Computed values

When aqueous [TiOCl3(OH)]²⁻ (distorted square pyramidal, singlet) is calculated with B3LYP-D4/C-PCM with no outer waters, the length of the shortest Ti–Cl bond is 2.417 Å, the longest Ti–Cl bond length is 2.478 Å, the Ti–O(oxido) bond length is 1.656 Å and the length of the Ti–O(H) bond is 1.920 Å.